Simulation summary

- magnesium aluminum oxide (MgAl2O4) [R3m]: HSE06 hybrid DFT (remark: doubtful: it includes the strain energy of another functional's geometry) energy relative to the Fd-3m structure 51.47 meV/atom